Computed values

## non-crystalline In–Ga–Zn oxide with [In]:[Ga]:[Zn] = 4:1:1, O atom (bonded to 4 In; 3.30 Å from the defect) at an O vacancy holding two H (charge +2; as one H on metal and a hydroxyl; the missing O was bonded to 4 In; nearest metals In at 2.1 Å, In at 2.3 Å, In at 2.5 Å, In at 2.6 Å and Ga at 3.3 Å)
DFT (r2SCAN) results
remark: not checked against measurements; a learned potential made the glass; without the cell's charged background, about 0.2 eV higher per unit of positive charge; with the core hole its sign may differ
initial-state O 1s binding-energy shift (relative to its element's mean in the defect-free film): 0.31 eV
initial-state O 1s binding-energy shift (relative to the same atom without the defect): 0.13 eV

## the reaction Rh(EtCp)(chd)(g) + 13/2 O3(g) → Rh(s) + C6H6(g) + 7 CO2(g) + 11/2 H2O(g), chd: 1,3-cyclohexadiene
RPBE//rev-vdW-DF2 results
remark: this method missed its lab check, putting depositions too far uphill
electronic reaction energy: -49.98 eV
reaction free energy with each gas at 1 bar (200 °C): -53.82 eV
reaction free energy with each gas at 1 bar (300 °C): -54.66 eV
reaction free energy with each gas at 1 bar (400 °C): -55.50 eV

## non-crystalline In–Ga–Zn oxide with [In]:[Ga]:[Zn] = 1:3:2, O atom (bonded to 2 Ga and 1 Zn; 2.66 Å from the defect) at an O vacancy (charge +2; the missing O was bonded to 1 In and 2 Ga; nearest metals In at 2.2 Å, Ga at 2.4 Å, Ga at 2.8 Å, Ga at 2.9 Å and Zn at 3.0 Å)
DFT (r2SCAN) results
remark: such values missed their lab check; a learned potential made the glass
quadrupole coupling C_Q of ¹⁷O: 3.64 MHz
field-gradient asymmetry η: 0.39

## ligand redistribution RhCl₃(g) + BBr₃(g) → RhBrCl₂(g) + BBr₂Cl(g)
ωB97X-D3(BJ) results
remark: a ground state's spin is unsure
reaction entropy at 298 K and 1 bar: 16.1 J/(mol K)
zero-point contribution to the reaction enthalpy: 0.6 kJ/mol

## 4H-SiC, Al–F complex (Al_Si–F_C), 4H polytype, charge +1, spin 1/2, on the hexagonal site of Si and the quasi-cubic site of C, about Cs symmetry, nucleus: Al with 3 C at 1.93 to 1.95 Å and 1 F at 1.95 Å, part of the defect, 3.43 Å from the atom with the most spin
DD-PBE0 on HSE06 geometries results
remark: this charge is never the stable one; the isotropic part lacks core polarization
isotropic ²⁷Al hyperfine coupling a: 7.29 MHz
axial ²⁷Al hyperfine coupling b (A∥ = a + 2b): 3.23 MHz

## NbC [Fm3̄m], vacancy-assisted Cd migration, C-site substitutional–vacancy pair, vacancy also on the C site
PBEsol on r²SCAN geometries results
remark: not checked against measurements; the ideal crystal is unstable in this method; activation energies built on it missed their lab check
migration barrier (in all three dimensions): 3.00 eV
top of the highest hop in which the guest moves (above the lowest guest-vacancy pair): 2.83 eV

## (0001) facet of LaF₃, ligand transfer F* + TiCl4 → Cl* + TiFCl3, which hands Cl to a top La atom (originally bonded to 9 F; already with 1 Cl in place of as many F), A = 1.33 nm² per surface cell
RPBE//r²SCAN+rVV10 results
remark: r2SCAN+rVV10 missed its lab check on barriers; a lower path may exist; other bonds change too
activation barrier (from the adsorbed state): 0.58 eV
transition-state energy (relative to the separated reactants): 0.77 eV
reverse barrier (from the adsorbed products): 0.63 eV
overall barrier (largest rise from any state to a later one, desorption included): 0.77 eV

## Ba/Ta co-doped orthorhombic Pbcn HfO₂ with 3.12% Ba and 6.25% Ta on the cation sites, fully relaxed Hf₂₉Ta₂BaO₆₄ supercell, one special quasi-random structure
r²SCAN+rVV10 results
remark: not checked against measurements
energy relative to the polar Pca21 phase: 43.5 meV per formula unit

## anatase TiO₂:Sc (2 Sc replacing Ti, 1 O vacancy, 24-formula-unit cell), Pmm2 symmetry, lowest in energy of the configurations tested, relaxed at zero stress
r²SCAN+rVV10 results
remark: not checked against measurements
shortest lattice constant: 3.782 Å
middle lattice constant: 3.786 Å
longest lattice constant: 9.659 Å
volume per formula unit: 34.57 Å³
largest displacement from an ideal site: 0.44 Å

## a free-standing (001) film of 6 cation layers cut from monoclinic (P21/c) Hf0.5Zr0.5O2, Hf and Zr in alternate planes, 2×1 cell, bare, doped with 2 In for Hf and 1 O vacancy per 53 Å² cell, dopants in the middle layers
r²SCAN on r²SCAN+rVV10 geometries results
remark: not checked against measurements
solution energy (taking up bixbyite In2O3 and giving off monoclinic HfO2): 0.869 eV per In

## Pca2_1 HfO₂:Sr with 3.12% Sr on the cation sublattice and 1.56% compensating plus 3.12% uncompensated V_O on the O sublattice, fully relaxed Hf₃₁SrO₆₁ supercell, one special quasi-random structure
r²SCAN+rVV10 results
mean Born effective charge of Sr: 2.78 e
mean Born effective charge of Hf: 5.08 e
mean Born effective charge of O: -2.63 e

## cubic BN (F-43m) doped with S on 3.12% of the N sites (2.7×10²¹ cm⁻³), periodically repeated neutral dopants, lattice constants fixed at the undoped r2SCAN values, no SOC
LAK on r²SCAN geometries results
remark: not checked against measurements
Fermi level above the conduction band edge (undoped host with as many electrons in jellium): 0.725 eV

## zinc-blende GaAs [F4̄3m], S–vacancy complex (S_As–V_As), spin-polarized, total moment 0 μB at charge state 0 and 1 μB at charge state -1
DD-r²SCAN results
remark: the same atoms are lower as another defect; it has rearranged away from the named sites
transition level above valence band (0/-1): 0.67 eV
transition level below conduction band (0/-1): 0.68 eV

## gaseous RhCpCl2
ωB97X-D3(BJ) results
dipole moment: 8.45 D

## Cl adsorbed at the Ni termination of δ-Ni₂Si(100) (b < a < c axis convention) in the presence of 9.6 pre-adsorbed O per nm², lateral cell area: 1.05 nm²
r²SCAN+rVV10//rev-vdW-DF2 results
remark: the same calculation in rev-vdW-DF2 missed its lab check on clean surfaces; the surface itself rearranges; may include the slab's own magnetism; the layer rearranges into a lower form than its reference; may include a further rebuilding of the surface
adsorption energy (negative if bound): -4.25 eV
change in adsorption energy from the clean surface (positive if weaker): -0.57 eV

## PH₃ oxidative addition at Rh(Me-amd)(CO)₂ forming RhH(Me-amd)(PH₂)(CO)₂ in the gas phase, Me-amd: N,N'-dimethylacetamidinate
PW6B95-D3(BJ)//ωB97X-D3(BJ) results
remark: the same calculation in ωB97M-V missed its lab check on transition metals' reaction enthalpies
reaction enthalpy at 298 K: 19.4 kJ/mol

## loss of neutral La(OAc)₂ on electron ionization of gaseous La(OAc)₃ to leave a rearranged OAc⁺ cation and 2 free electrons
B2GP-PLYP-D3(BJ)//ωB97X-D3(BJ) results
remark: not checked against measurements
thermochemical threshold energy at 0 K: 13.65 eV

## surface reaction TaI₅(a) → TaI₄(a) + I(a) on the Si termination of TaSi₂(101̄2) in the presence of 11.8 preadsorbed Si atoms per nm², lateral cell area: 1.53 nm²
r²SCAN+rVV10//rev-vdW-DF2 results
remark: the same calculation in rev-vdW-DF2 missed its lab check on clean surfaces' barriers; the saddle has no imaginary mode on a rigid slab; the clean surface was searched harder than the layer; the clean surface's value is doubtful
energy of the transition state less that on the clean surface, both relative to the gas: 0.61 eV

## wurtzite Zn0.67Mg0.33O with Si on 4.17% of the cation sites and compensating vacancies on 4.17% of the cation sites, stress-free, one quasi-random Zn28Mg16Si2O48 cell
r²SCAN+rVV10 results
effective coordination number of Zn: 3.9
mean bond length of Zn: 1.967 Å
effective coordination number of Mg: 4.0
mean bond length of Mg: 1.960 Å
effective coordination number of Si: 3.9
mean bond length of Si: 1.651 Å

## CaF2 [Fm-3m], Na on Ca's site next to interstitial H, charge 0, C2v symmetry, atom: the defect's Na, with 1 H and 8 F as neighbours
DFT (r2SCAN) results
single-atom (Einstein) wavenumber (stiffest axis, with all other atoms held): 260 cm-1
single-atom (Einstein) wavenumber (middle axis, with all other atoms held): 206 cm-1
single-atom (Einstein) wavenumber (softest axis, with all other atoms held): 157 cm-1

## P42/nmc-phase HfO₂ whose cation sites are 6.25% Y and whose O sites are 1.56% vacant, the vacancies compensating the dopant, in-plane cell vectors of the polar phase's (001) plane scaled by +3% biaxial strain, own orientation of lowest energy, one special quasi-random Hf₃₀Y₂O₆₃ cell
DFT (LDA) results
remark: the same calculation in r2SCAN+rVV10 missed its lab check; the tetragonal cell is distorted, and is tetragonal only on average
energy relative to the polar Pca21 film: 5.2 meV per formula unit

## W_2 on Si(100)-(2×1) fully terminated by Cl at one Cl per dimer atom, lowest-energy structure found, surface reactions included
DFT (PBEsol) results
remark: the same calculation in r2SCAN+rVV10 missed its lab check; an atom lies within the surface; includes the cost of raising sunken adatoms to the surface; it reacts with the surface, and a lower structure may well be missing
binding energy per atom against isolated adatoms (positive if bound): 0.50 eV

## amorphous oxide of In and Zn in the atomic ratio 1:2, O atom (bonded to 1 In and 3 Zn; 2.82 Å from the defect) at an O vacancy holding one H (charge +1; as H on metal; the missing O was bonded to 2 In and 2 Zn; nearest metals Zn at 1.9 Å, In at 2.0 Å, Zn at 2.3 Å, In at 2.4 Å and Zn at 3.3 Å)
HSE06 on r²SCAN geometries results
remark: such values missed their lab check; a learned potential made the glass
quadrupole coupling C_Q of ¹⁷O: 1.61 MHz

## initially bare diamond(100), with symmetric dimers (2×1), after adsorbing 11.9 HF per nm², removal of one surface atom as CF4(g), A = 1.01 nm² per surface cell
r²SCAN+rVV10 results
remark: not checked against measurements; an upper bound; r2SCAN+rVV10's magnetism here may be an artefact
removal energy (at the easiest site found, with any ligands taken from the surface): 6.19 eV

## amorphous oxide of Ga and Zn in the atomic ratio 5:1, Ga atom (bonded to 5 O; to 4 O without the defect; 3.95 Å from the defect) at an O vacancy (charge +2; the missing O was bonded to 3 Ga; nearest metals Ga at 2.2 Å, Ga at 2.3 Å, Ga at 2.4 Å, Ga at 2.9 Å and Ga at 3.3 Å)
DFT (r2SCAN) results
remark: not checked against measurements; a learned potential made the glass; without the cell's charged background, about 0.2 eV higher per unit of positive charge; with the core hole its sign may differ
initial-state Ga 1s binding-energy shift (relative to its element's mean in the defect-free film): 0.47 eV
initial-state Ga 1s binding-energy shift (relative to the same atom without the defect): 0.52 eV

## (101) surface of α-cristobalite SiO₂ with a single-silanol density of 4.9 nm⁻², etch step (*NH)SiF2(CH3) + H2O(g) → *NH2 + SiF2(CH3)(OH)(g) (H2O breaking the last Si-N back bond), 1.63 nm² slab model
transition-state theory on HSE06-D3(BJ)//r²SCAN+rVV10 with a CCSD(T) cluster correction results
remark: r2SCAN+rVV10 missed its lab check on barriers
log10 of the rate of crossing the barrier in s⁻¹ (from the gas at 1 Torr, per free site, 25 °C): -10.7
log10 of the rate of crossing the barrier in s⁻¹ (from the gas at 1 Torr, per free site, 250 °C): -5.2
log10 of the rate of crossing the barrier in s⁻¹ (from the gas at 1 Torr, per free site, 600 °C): -2.2
log10 of the rate constant of crossing the barrier in s⁻¹ (from the adsorbed state, 25 °C): -9.4
log10 of the rate constant of crossing the barrier in s⁻¹ (from the adsorbed state, 250 °C): 0.1
log10 of the rate constant of crossing the barrier in s⁻¹ (from the adsorbed state, 600 °C): 5.2

## amorphous SiCN:H with a hydrogen content of 21 at.% (simulation cell Si₄₆N₃₂C₂₆H₂₈), reaction Si-H + HCl → Si-Cl + H2 of one molecule with one Si-H bond, for a representative 1.49 Å bond between the Si under attack (bound to 1 H, 1 N, 2 C) and the leaving-group H (bound to 1 Si)
PBE0-D3(BJ) on r²SCAN+rVV10 geometries results
remark: barely checked against measurements; the glass is a bond-switching model; other bonds change too; this glass's gap and easiest reactions may be those of defects; probably about 0.2 eV too low, to judge by coupled cluster on molecules
transition-state energy (relative to the free gas and the empty glass): 1.24 eV
activation barrier (from the molecule's lowest state beside the bond): 0.59 eV

## gaseous In(CH2Ph)Cl2, name: (benzyl)dichloroindium
binary-encounter-Bethe (BEB) theory on Hartree-Fock orbitals with an ωB97M-V threshold results
remark: this method missed its lab check
peak total electron-impact ionization cross section: 24.1 Å²

## uncharged aqueous species [Pt(SO₄)(OH)₂(H₂O)₃], octahedral, singlet, ligand bound by 1 sulfuryl O; ligand, in any protonation state: sulfate
B3LYP-D4/C-PCM with 12 explicit outer waters results
mean bond length from Pt to the ligand's sulfuryl O: 2.020 Å
mean bond length from Pt to hydroxide: 1.980 Å
mean bond length from Pt to water: 2.059 Å
number of hydrogen bonds donated to the outer waters: 5
number of hydrogen bonds accepted from the outer waters: 5

## amorphous In-Ga-Zn oxide (In:Ga:Zn = 3:2:1), Ga atom (bonded to 4 O; 3.26 Å from the defect) at an O vacancy with two H 2.1 and 4.1 Å away (charge +2; as one H on metal and a hydroxyl; the missing O was bonded to 1 In and 2 Ga; the metals nearest to the vacant site are Ga at 2.4 Å, In at 2.5 Å, Ga at 2.6 Å, In at 3.2 Å and In at 3.3 Å)
LAK on r²SCAN geometries results
remark: such values missed their lab check; a learned potential made the glass
quadrupole coupling C_Q of ⁷¹Ga: -16.0 MHz

## amorphous InGaZnO₄ with a surface OH density of 6.9 nm⁻², band of the bend of OH bonded to Al and In (the higher in wavenumber of 2 such; one mode per cell) at the reacting site after the step O-AlCl2* + H2O → O-AlCl(OH)* + HCl (earlier: AlCl3 monomer binds at O-H and loses Cl as HCl), A_cell = 1.2 nm²
DFT (PBEsol) results
remark: such values missed their lab check in r2SCAN+rVV10; one small patch, and a learned potential made the glass; the product may have lower forms
harmonic wavenumber: 1223 cm-1

## the reaction MoH2Cp2* → MoH2(Cp)* + (Cp)* on Si-terminated tetragonal MoSi2(112) precovered with 4.8 CH3 per nm², 1.65 nm² cell
harmonic transition-state theory on optB88-vdW//rev-vdW-DF2 results
remark: the same calculation in rev-vdW-DF2 missed its lab check on clean surfaces' barriers; the surface itself rearranges; the layer rearranges into a higher form than its reference, and a lower one may exist; DFT didn't follow the whole path; may be too fast, as any rise to the separated fragments isn't counted
log10 of the forward rate constant in s⁻¹ (200 °C): -15.2
log10 of the forward rate constant in s⁻¹ (300 °C): -10.3
log10 of the forward rate constant in s⁻¹ (400 °C): -6.9
log10 of the reaction probability per collision from the gas (300 °C, if the layer doesn't block it): -22.6